DFT results

At the DFT (r2SCAN) level, Pd at the coincidence interface of Mo(110) with O-terminated α-quartz SiO2(0001) (one solute atom per 1.19 nm², matched at 17:6 surface cells, rotated by 4.7°, SiO2 strained by -0.9% and -4.3%) (remark: not checked against measurements; an idealized interface, with no sites tried inside the SiO2; the partner has distorted; the conductor would break within itself first; the fracture surfaces are metastable; the bare oxygen-rich face may have a lower form) shows a free-surface segregation energy from a substitutional site in bulk Mo (negative if bound) (solute on the Mo fracture surface) of -2.76 eV.

At the r2SCAN+rVV10 level, a single Mg adatom on θ-TaN(0001), with a full layer of NH in the places of the next N (unreacted with the surface) (remark: this method missed its lab check; the program warned about an electronic state; the slab's magnetism may be an artefact; an idealized termination) shows a binding energy against the free atom (positive if bound) of 2.00 eV.

According to rev-vdW-DF2, AlH(CH3)(ads) on (Al,Rh)-terminated RhAl(110) with CH2CHCH2(ads) already present at 3.0 nm⁻² (1.01 nm² cell) (remark: this method missed its lab check on clean surfaces) has a formation energy (against Al(s) and CH4(g)) of -1.08 eV.

According to r2SCAN+rVV10, the (11-20) surface of wurtzite (P63mc) GaN (with water at a chemical potential of -1.0 eV from a free molecule's energy at 0 K, lowest termination found) (remark: not checked against measurements) has a water coverage of 10.5 H2O per nm².

According to hybrid DFT (HSE06), a substitutional cobalt impurity at the yttrium site in cubic yttrium sesquioxide (Ia-3) (in its lowest form at each charge) (remark: the supercell may bias an open shell's anisotropy; not checked against measurements) has a lowest principal value of the elastic dipole (positive if it expands the crystal) (charge -2, Fermi level at the valence band top) of 1.2 eV, a middle principal value of the elastic dipole (positive if it expands the crystal) (charge -2, Fermi level at the valence band top) of 2.8 eV and a highest principal value of the elastic dipole (positive if it expands the crystal) (charge -2, Fermi level at the valence band top) of 7.6 eV.

According to r2SCAN+rVV10, a bilayer of GaSe-type GaInS2 (S-Ga-In-S from the bottom) on SnSe2 with its upper layer shifted 1/6 of the cell's long diagonal from AbC CbbC stacking (sites lettered from the bottom, anions in capitals, strained to a common lattice, AbC AccA is at 1/3) (remark: not checked against measurements) has an energy relative to AbC AccA stacking of 44.19 meV per unit cell, an interlayer spacing between the facing atomic planes of 3.543 Å and an electrostatic potential step (vacuum above minus below) of -302.7 mV.

According to ωB97M-V//r2SCAN+rVV10, the reaction O-Mn(iPr-amd)* + N2H4 → O-Mn(NHNH2)* + HiPr-amd (co-reactant's ligand exchange; following O-H* + Mn(iPr-amd)2 → O-Mn(iPr-amd)* + HiPr-amd; the grafted Mn is bonded to one O and one OH of the surface; iPr-amd = N,N'-diisopropylacetamidinato) on SiO2(101) surface (α-cristobalite) bearing 4.9 OH/nm² as single silanols (1.63 nm² cell) (remark: r2SCAN+rVV10 missed its lab check on barriers; a barrierless path may exist; a lower path may exist) has an activation barrier (from the adsorbed state) of 0.87 eV, a transition-state energy (relative to the separated reactants) of -0.26 eV, a reverse barrier (from the adsorbed products) of 0.19 eV and an overall barrier (largest rise from any state to a later one, desorption included) of 2.00 eV.

At the optB86b-vdW level, a bilayer of GaSe-type GaInTe2 (Te-Ga-In-Te from the bottom) in AbbA AccA stacking (sites lettered from the bottom, anions in capitals) (remark: not checked against measurements; sensitive to the choice of valence shells) shows an energy relative to AbbA BaaB stacking of 96.47 meV per unit cell and an interlayer spacing between the facing atomic planes of 4.156 Å.

At the RPBE on r2SCAN geometries level, Sn_W in a-W50Si20N30 (mean over sites) (remark: not checked against measurements; a learned potential made the glass; only 1 site gave a value; sites were chosen for an easy hop of the host's atom) shows a binding energy to a neighbouring W vacancy (positive if they attract) of 0.61 eV, a barrier to hop into a neighbouring W vacancy of 0.84 eV and an activation energy of the vacancy hop relative to W's own (barrier difference less binding) of -1.86 eV.

According to DD-PBE0 on HSE06 geometries, a defect pair of a substitutional yttrium impurity at the lanthanum site and a substitutional strontium impurity at the lanthanum site in hexagonal lanthanum sesquioxide (charge 0, spin 1/2, about C1 symmetry, nucleus: La with 7 O at 2.32 to 2.85 Å, 2.85 Å from the atom with the most spin) (remark: a lower, rearranged state exists; the isotropic part lacks core polarization) has an isotropic ¹³⁹La hyperfine coupling a of -1.74 MHz and an axial ¹³⁹La hyperfine coupling b (A∥ = a + 2b) of 10.7 MHz.

At the hybrid DFT (HSE06) level, a Si vacancy near the Ge/Si(001) interface with the Ge pseudomorphic (0.7 Å into the Si from interface 1, at a site bonded to 2 Ge + 2 Si) (remark: one site in one model; one charge is only metastable; a nearby site is lower; a lower state of another sort isn't counted; this method missed its lab check) shows a vertical level above valence band of Ge (charge 0 to -1) of 0.01 eV, a relaxation energy after the vertical transition (charge 0 to -1) of 0.16 eV, a vertical level above valence band of Ge (charge -1 to 0) of -0.27 eV, a relaxation energy after the vertical transition (charge -1 to 0) of 0.11 eV and a mass-weighted displacement ΔQ between the charge states (0/-1) of 2.7 amu^½ Å.

According to r2SCAN+rVV10//rev-vdW-DF2, the reaction Al(CH3CH(CH2)CH3)2(Cp)* → Al(CH3CH(CH2)CH3)(Cp)* + CH3CH(CH2)CH3* on Al/Cu-terminated η2-CuAl(001) (axes b < c < a) (remark: the same calculation in rev-vdW-DF2 missed its lab check; an adsorbate's ring lies on the surface, and has nearly left its metal) has an activation barrier from the adsorbed reactant of 0.08 eV.